MgPd5Al6 (Cmmm) by r2SCAN => volume 15 Å³ per atom